Calculated properties

4H-SiC [P63mc], C on Si's site next to vanadium (V, which isn't a vacancy) on Si's site, 4H polytype, charge 0, spin 1/2, on the quasi-cubic site of Si and the quasi-cubic site of Si, about C1 symmetry, nucleus: Si with 4 C at 1.87 to 1.89 Å, 3.15 Å from the atom with the most spin / DFT-HSE06 (remark: the isotropic part lacks core polarization) / weakest principal silicon-29 hyperfine coupling: -21.0 MHz / ²⁹Si principal hyperfine coupling constant (intermediate in magnitude): -21.4 MHz / largest-magnitude principal value of the ²⁹Si hyperfine tensor: -26.7 MHz
Langmuir–Hinshelwood step SiH4* + Br* → SiH3* + HBr* on Br-precovered (7.4 Br per nm²), Si-terminated Mo3Si(110), 1.35 nm² of surface per periodic cell / optB88-vdW//rev-vdW-DF2 (remark: the same calculation in rev-vdW-DF2 missed its lab check on clean surfaces' barriers; the barrier may be too high, as the path starts above the reactants' lowest state; the layer rearranges into a higher form than its reference, and a lower one may exist; only an estimate, as no saddle converged; it binds differently on the clean surface) / difference in gas-referenced transition-state energy between the covered and clean surfaces (covered − clean): 4.30 eV